Calculated properties

## zinc-blende HgTe, zirconium on the mercury site, 1 in 16
N12 results
remark: doubtful: the moment doesn't fit the electron count, so bands are partly filled on this k-mesh
total spin moment per cell: 1 μB
maximum spin magnetic moment on a single atom: 0.405 μB

## InTe (space group C2/m, no. 12), neutral indium monovacancy (site 1 of 3), 36-atom cell
optB88-vdW results
remark: doubtful
total spin moment per cell: 0.006 μB
maximum spin magnetic moment on a single atom: 0.001 μB

## Bi3O5 (space group P-1, no. 2), tin on the bismuth site (site 1 of 4), 1 in 12
MS-PBEl results
total spin moment per cell: 0.999 μB
maximum spin magnetic moment on a single atom: 0.181 μB

## AuNaO2 (space group Cmcm, no. 63), nickel on the gold site, 1 in 8
PBEsol+U results
total spin moment per cell: 0.999 μB
maximum spin magnetic moment on a single atom: 0.940 μB